Computed values

Crystal & Symmetry & System & Functional & Remark & Defect formation enthalpy ΔH_f [eV] \\
\hline
Mg2CdZnO4 & P4/mmm & neutral Zn-site vacancy (V_Zn), 32-site supercell, all Δμ = 0 relative to the elemental phases & MS0 & doubtful: it includes the strain energy of another functional's geometry & 3.01 \\